{"formula": "WMoP2Cl2", "sg": "P-6m2", "case": "at 6 GPa", "xc": "PBE+D3(BJ)", "volume [Å³/atom]": 15.6}
{"formula": "willemite-II Si3N4", "sg": "I-43d", "case": "-3% biaxial strain in the (110) plane", "xc": "GGA-PBEsol", "static dielectric constant": 9.7, "experiment": "unstrained Si3N4 (phase not stated): static permittivity 7 (microwave)"}